First-principles data

- Ti_Al substitutional defect at the Σ5 (310)[001] symmetric tilt GB in CuAl2 (θ), one solute atom per 0.91 nm²: DFT-PBEsol (remark: not checked against measurements) free-surface minus interface segregation energy per solute atom (Rice-Wang, negative = embrittling), with the most stable site on either fracture surface 0.33 eV
- B impurity at the (20-21) symmetric tilt boundary with [1-210] tilt axis in hexagonal close-packed Ru, one solute atom per 0.72 nm²: DFT-r2SCAN (remark: only its sign was checked against measurements; the host has moments that may be an artifact) ΔW_sep per solute atom (Rice-Wang), as-cleaved solute site, negative for embrittlement 0.23 eV, segregation-induced change in ideal work of fracture per unit area, solute staying at its as-cleaved site 0.05 J m-2
- interstitial F at the Σ11 (113)[1-10] symmetric tilt grain boundary in fluorite CoSi2, one solute atom per 0.94 nm²: DFT-r2SCAN (remark: not checked against measurements; the host has moments that may be an artifact; the fracture surfaces are metastable) ΔW_sep per solute atom (Rice-Wang), as-cleaved solute site, negative for embrittlement -1.99 eV, segregation-induced change in ideal work of fracture per unit area, solute staying at its as-cleaved site -0.34 J m-2, E_seg^FS of an interstitial solute from bulk CoSi2, solute kept at its as-cleaved position (negative = bound) -4.77 eV
- C interstitial at the coincidence-site-lattice interface between RuAl(110) and Ta-terminated TaN(0001) with the WC structure, one solute atom per 1.51 nm², matched at 6:10 surface cells, rotated by 24.7°, TaN strained by 1.6% and -0.5%: DFT-PBEsol (remark: the same calculation in r2SCAN missed its lab check; an idealized interface, with no sites tried inside the TaN; a lower, rearranged form isn't counted; the conductor would break within itself first) Rice-Wang ΔW_sep per solute, solute retained on the cleaved TaN surface (< 0 embrittling) 0.09 eV
- B at the coincidence interface of Ir(111) with Ta-terminated WC-type TaN(0001), one solute atom per 1.02 nm², matched at 16:13 surface cells, rotated by 13.9°, TaN strained by 2.7% and 2.7%: DFT-r2SCAN (remark: this method missed its lab check; an idealized interface, with no sites tried inside the TaN; the host has moments that may be an artifact; the conductor would break within itself first) Rice-Wang ΔW_sep per solute, solute retained on the cleaved TaN surface (< 0 embrittling) -0.29 eV, solute-induced change in the work of separation per unit area, with the solute left on the TaN fracture surface -0.05 J m-2
- Al segregated to the coincidence interface between Cu(001) and TiN(001), one solute atom per 0.83 nm², matched at 13:9 surface cells, rotated by 33.7°, TiN strained by 1.5% and 1.5%: DFT-PBEsol (remark: the same calculation in r2SCAN missed its lab check; an idealized interface, with no sites tried inside the TiN) Rice-Wang ΔW_sep per solute, solute retained on the cleaved Cu surface (< 0 embrittling) 0.10 eV
- Al-site S at the commensurate RuAl(110)/TiN(111) heterointerface, N-terminated on the TiN side, one solute atom per 1.64 nm², matched at 13:21 surface cells, rotated by 11.3°, TiN strained by 1.7% and -1.2%: DFT-r2SCAN (remark: this method missed its lab check; an idealized interface, with no sites tried inside the TiN; the host has moments that may be an artifact) Rice-Wang ΔW_sep per solute, solute retained on the cleaved RuAl surface (< 0 embrittling) -1.14 eV, solute-induced change in the work of separation per unit area, with the solute left on the RuAl fracture surface -0.11 J m-2
- interstitial O at the coincidence interface of Pnma NiSi(010) with two sheets of graphene, one solute atom per 1.13 nm², matched at 4:21 surface cells, rotated by 12.6°, graphene strained by 2.4% and 1%: r²SCAN+rVV10 (remark: the same calculation in r2SCAN missed its lab check; an idealized interface, with no sites tried inside the graphene) Rice-Wang strengthening energy per solute atom (negative if embrittling) with the solute on the graphene fracture surface 4.55 eV, change in the work of separation per area (solute on the graphene fracture surface) 0.64 J/m²
- Co in bcc Nb at the Σ = 3 symmetric tilt boundary, GB plane (111), rotation axis [1-10], one solute atom per 0.76 nm²: DFT-PBEsol (remark: only its sign in r2SCAN was checked against measurements; a lower structure of the clean boundary exists) ΔW_sep per solute atom (Rice-Wang), as-cleaved solute site, negative for embrittlement 0.66 eV
- interstitial N at the Si-terminated CoSi2(111)/Ta-terminated WC-type TaN(0001) coincidence interface, one solute atom per 0.86 nm², matched at 7:12 surface cells, rotated by 10.9°, TaN strained by -2.2% and -2.2%: DFT-r2SCAN (remark: this method missed its lab check; an idealized interface, with no sites tried inside the TaN; the conductor would break within itself first) Rice-Wang ΔW_sep per solute, solute retained on the cleaved CoSi2 surface (< 0 embrittling) 1.34 eV, solute-induced change in the work of separation per unit area, with the solute left on the CoSi2 fracture surface 0.25 J m-2
- substitutional S on the Ni site at the Σ3 (112)[1-10] symmetric tilt grain boundary of CsCl-type NiAl, one solute atom per 0.80 nm²: RPBE (remark: not checked against measurements) free-surface minus interface segregation energy per solute atom (Rice-Wang, negative = embrittling), with the most stable site on either fracture surface -2.76 eV
- S in fcc Ir at the Σ = 11 symmetric tilt boundary, GB plane (113), rotation axis [1-10], one solute atom per 0.86 nm²: RPBE (remark: only its sign in r2SCAN was checked against measurements) free-surface minus interface segregation energy per solute atom (Rice-Wang, negative = embrittling), with the most stable site on either fracture surface -3.83 eV
- Co at the Σ9 (114)[1-10] symmetric tilt grain boundary in bcc W, one solute atom per 0.85 nm²: RPBE (remark: only its sign in r2SCAN was checked against measurements) ΔW_sep per solute atom (Rice-Wang), as-cleaved solute site, negative for embrittlement -0.20 eV
- F at the Rh(111)/TaN(0001) coincidence interface with Ta-terminated WC-type TaN, one solute atom per 1.00 nm², matched at 16:13 surface cells, rotated by 13.9°, TaN strained by 1.5% and 1.5%: DFT-PBEsol (remark: the same calculation in r2SCAN missed its lab check; an idealized interface, with no sites tried inside the TaN; the conductor would break within itself first) Rice-Wang ΔW_sep per solute, solute retained on the cleaved TaN surface (< 0 embrittling) -3.42 eV
- Ni at the Σ5 (210)[001] symmetric tilt grain boundary in fcc Cu, one solute atom per 0.86 nm²: DFT-r2SCAN (remark: only its sign was checked against measurements) free-surface minus interface segregation energy per solute atom (Rice-Wang, negative = embrittling), with the most stable site on either fracture surface 0.01 eV, W_sep(segregated) − W_sep(clean), solute at the lowest-energy site on either fracture surface 0.00 J m-2
- interstitial C at the WSi2(110)/TaN(0001) coincidence interface (tetragonal WSi2, Ta-terminated WC-type TaN), one solute atom per 0.71 nm², matched at 4:9 surface cells, rotated by 0.2°, TaN strained by 3.1% and 2.3%: DFT-r2SCAN (remark: this method missed its lab check; an idealized interface, with no sites tried inside the TaN; the host has moments that may be an artifact; the conductor would break within itself first) Rice-Wang ΔW_sep per solute, solute retained on the cleaved WSi2 surface (< 0 embrittling) -0.19 eV, solute-induced change in the work of separation per unit area, with the solute left on the WSi2 fracture surface -0.04 J m-2
- Ru in bcc Mo at the Σ = 3 symmetric tilt boundary, GB plane (112), rotation axis [1-10], one solute atom per 0.73 nm²: DFT-PBEsol (remark: only its sign in r2SCAN was checked against measurements) free-surface minus interface segregation energy per solute atom (Rice-Wang, negative = embrittling), with the most stable site on either fracture surface -0.25 eV
- O at the coincidence-type interphase boundary between (111)-oriented Cu and (0001)-oriented, Ta-terminated trigonal Ta2N, one solute atom per 0.72 nm², matched at 13:9 surface cells, rotated by 13.9°, Ta2N strained by -1.2% and -1.2%: DFT-r2SCAN (remark: this method missed its lab check; an idealized interface, with no sites tried inside the Ta2N; the conductor would break within itself first) Rice-Wang ΔW_sep per solute, solute retained on the cleaved Cu surface (< 0 embrittling) 0.66 eV, areal change in interface separation energy caused by the solute, solute left on the Cu surface 0.15 J m-2
- O in an interstitial position at the (211) twin GB of C11b MoSi2, one solute atom per 0.85 nm²: DFT-PBEsol (remark: not checked against measurements) ΔW_sep per solute atom (Rice-Wang), as-cleaved solute site, negative for embrittlement -2.05 eV
- interstitial C at the coincidence interface of NiAl(110) with bcc Ta(110), one solute atom per 0.70 nm², matched at 2:3 surface cells, rotated by 0°, Ta strained by 0.1% and 0.1%: DFT-r2SCAN (remark: this method missed its lab check; an idealized interface, with no sites tried inside the Ta; the conductor would break within itself first) Rice-Wang ΔW_sep per solute, solute retained on the cleaved NiAl surface (< 0 embrittling) 1.54 eV, solute-induced change in the work of separation per unit area, with the solute left on the NiAl fracture surface 0.35 J m-2
- Ta segregant at the Ti-terminated Mo(110)/TiN(111) coincidence interface, one solute atom per 0.98 nm², matched at 14:13 surface cells, rotated by 0.8°, TiN strained by 0.2% and -2.7%: DFT-PBEsol (remark: the same calculation in r2SCAN missed its lab check; an idealized interface, with no sites tried inside the TiN) Rice-Wang ΔW_sep per solute, solute retained on the cleaved TiN surface (< 0 embrittling) 2.75 eV
- interstitial B at the coincidence interface of C54 TiSi2(001) with bcc Ta(110), one solute atom per 1.18 nm², matched at 6:15 surface cells, rotated by 10.7°, Ta strained by 1.6% and 0.2%, with a the shortest axis and c the longest: RPBE (remark: the same calculation in r2SCAN missed its lab check; an idealized interface, with no sites tried inside the Ta; the conductor would break within itself first) Rice-Wang ΔW_sep per solute, solute retained on the cleaved TiSi2 surface (< 0 embrittling) 0.30 eV
- B_Si substitutional defect at the Σ5 (210)[001] symmetric tilt GB in NiSi2 (fluorite), one solute atom per 1.30 nm²: DFT-PBEsol (remark: not checked against measurements; the fracture surfaces are metastable; the cut leaves faces that lie above the crystal's plain ones) ΔW_sep per solute atom (Rice-Wang), as-cleaved solute site, negative for embrittlement 0.48 eV
- Mg in fcc Al at the Σ = 11 symmetric tilt boundary, GB plane (113), rotation axis [1-10], one solute atom per 0.93 nm²: DFT-PBEsol (remark: only its sign in r2SCAN was checked against measurements) free-surface minus interface segregation energy per solute atom (Rice-Wang, negative = embrittling), with the most stable site on either fracture surface -0.24 eV
- interstitial C at the coincidence interface of Si-terminated CoSi2(111) with two sheets of graphene, one solute atom per 1.10 nm², matched at 3:7 surface cells, rotated by 10.9°, graphene strained by 0.1% and 0.1%: r²SCAN+rVV10 (remark: the same calculation in r2SCAN missed its lab check; an idealized interface, with no sites tried inside the graphene) Rice-Wang strengthening energy per solute atom (negative if embrittling) with the solute on the graphene fracture surface 4.82 eV, change in the work of separation per area (solute on the graphene fracture surface) 0.70 J/m²
- solute S at the coherent Ir(111)/Ru(0001) heterointerface, one solute atom per 0.77 nm², matched at 1:1 surface cells, rotated by 0°, Ru strained by 0.5% and 0.5%: DFT-PBEsol (remark: the same calculation in r2SCAN missed its lab check; an idealized interface, with no sites tried inside the Ru; the conductor would break within itself first) Rice-Wang ΔW_sep per solute, solute retained on the cleaved Ir surface (< 0 embrittling) -4.56 eV
- Re at the Mo(110)/Si-terminated 3C-SiC(111) coincidence interface, one solute atom per 0.84 nm², matched at 6:5 surface cells, rotated by 19.5°, SiC strained by 2.3% and 0.2%: DFT-PBEsol (remark: the same calculation in r2SCAN missed its lab check; an idealized interface, with no sites tried inside the SiC) Rice-Wang ΔW_sep per solute, solute retained on the cleaved Mo surface (< 0 embrittling) 0.08 eV
- H solute at the Σ7(321)[-111] STGB of fcc Rh, one solute atom per 0.81 nm²: DFT-r2SCAN (remark: only its sign was checked against measurements; the host has moments that may be an artifact) ΔW_sep per solute atom (Rice-Wang), as-cleaved solute site, negative for embrittlement -0.53 eV, segregation-induced change in ideal work of fracture per unit area, solute staying at its as-cleaved site -0.10 J m-2
- B substituting for Si at the metastable form of the coincidence interface of tetragonal MoSi2(110) with O-terminated α-quartz SiO2(0001), one solute atom per 1.59 nm², matched at 9:7 surface cells, rotated by 19°, SiO2 strained by 4.4% and 4%: DFT-PBEsol (remark: the same calculation in r2SCAN missed its lab check; an idealized interface, with no sites tried inside the SiO2; the partner has distorted; the clean interface may be only metastable; a lower, rearranged form isn't counted; the conductor would break within itself first; the fracture surfaces are metastable; the bare oxygen-rich face may have a lower form) Rice-Wang ΔW_sep per solute, solute retained on the cleaved MoSi2 surface (< 0 embrittling) -0.08 eV
- Ta at the coincidence interface of Cu(111) with cubic (3C) SiC(111) terminated by Si, one solute atom per 0.72 nm², matched at 13:9 surface cells, rotated by 13.9°, SiC strained by -1.4% and -1.4%: DFT-PBEsol (remark: the same calculation in r2SCAN missed its lab check; an idealized interface, with no sites tried inside the SiC; the conductor would break within itself first) Rice-Wang ΔW_sep per solute, solute retained on the cleaved Cu surface (< 0 embrittling) 0.77 eV
- NiSi (MnP-type), (110) twin boundary, B on Si site, one solute atom per 0.68 nm²: RPBE (remark: not checked against measurements; the fracture surfaces are metastable) ΔW_sep per solute atom (Rice-Wang), as-cleaved solute site, negative for embrittlement -0.32 eV
- Cl at the coincidence interface of Ru(0001) with Si-terminated 3C-SiC(111), one solute atom per 0.76 nm², matched at 4:3 surface cells, rotated by 30°, SiC strained by 1.4% and 1.4%: DFT-PBEsol (remark: the same calculation in r2SCAN missed its lab check; an idealized interface, with no sites tried inside the SiC) Rice-Wang ΔW_sep per solute, solute retained on the cleaved Ru surface (< 0 embrittling) -4.43 eV